We ran rev-vdW-DF2 on Ge$_2$BiSbTe$_5$ (R3m, rhombohedral) (+0.8% equibiaxial strain in (0001)) and found that its strain normal to the (0001) plane is -0.752 %.
We ran PBE on Al2PAs (R3m) (-2.4% biaxial strain in the (0001) plane) and found that its lowest optical phonon at the zone centre (negative if imaginary) is 87.24 cm⁻¹ and its mean electronic relative permittivity is 8.719.
When In$_5$P$_2$Sb$_3$ (R3m, rhombohedral) is calculated with PBEsol, the volume is 30.8 Å³ per atom.
When Ti$_3$Mo$_3$C$_2$N$_4$ (P$\bar{3}$m1, trigonal) is calculated with r²SCAN, the density of states within about 0.4 eV of the Fermi level is 0.429 states/eV per atom.
When NbW2CN2 (C2) is calculated with PBEsol, the density of states within about 0.2 eV of the Fermi level is 0.299 states/eV per atom.
In experiments on unstrained TaN (δ, WC type, P-6m2), a = 2.925, c = 2.876 Å (N-deficient, TaN0.80-TaN0.90). In experiments on unstrained TaN (ε, hexagonal B35), the density is 14.3 g/cm³. When θ-tantalum nitride (P$\bar{6}$m2, hexagonal) (+1.5% equibiaxial strain in (0001)) is calculated with PBEsol, the lattice constant a is 2.970 Å, the lattice constant c is 2.858 Å, the density is 14.83 g/cm³, the mean distance to the nearest neighbour is 2.232 Å, the shortest distance from N to its first shell of neighbours is 2.232 Å and the longest distance from N to its first shell of neighbours is 2.232 Å.
We ran PET-OMAD-S (machine-learned potential) on InGa$_2$P$_3$ (P3m1, trigonal) (at 1.5 gigapascals) and found that its volume is 21.4 Å³ per atom.
We ran r²SCAN on MoSiC2 (P3m1) (-1.5% uniaxial strain along [0001]) and found that its lattice constant a is 3.123 Å, its lattice constant c is 5.460 Å, its density is 5.332 g/cm³, its mean distance to the nearest neighbour is 1.924 Å, its shortest distance from Mo to its first shell of neighbours is 2.016 Å and its longest distance from Mo to its first shell of neighbours is 2.098 Å.
We ran PBE on PtNi3Ge2Si2 (Amm2) and found that its formation energy is -0.33 eV per atom.
When Zn$_2$SSe (P3m1, trigonal) (ε$_{biax}$ = +2.4% in the (0001) plane, all other strains zero) is calculated with HSE06@PBE, the calculated smallest direct gap is 2.413 eV.
When Ta$_5$NbN$_6$ (Cm, monoclinic) (+2% [100] uniaxial strain) is calculated with PBEsol, the lattice constant a is 10.36 Å, the lattice constant b is 5.774 Å, the lattice constant c is 5.183 Å, the density is 13.21 g/cm³, the mean distance to the nearest neighbour is 2.079 Å and the shortest distance from Nb to its first shell of neighbours is 2.164 Å.
We ran PET-OMat-S (machine-learned potential) on Sn$_2$GeSi (P$\bar{4}$m2, tetragonal) (ε$_{biax}$ = -1.5% in the (001) plane, all other strains zero) and found that its energy relative to the unstrained cell is 4.643 meV/atom and its mean in-plane stress, positive in tension is -1.769 GPa.